According to PBEsol, trigonal Sc4TiMnNi6 intermetallic (space group P-3m1) has an energy of mixing ΔE_mix (reference states: Sc2MnNi3 and Sc2TiNi3, both in space group P63/mmc) of 6.148 meV/atom.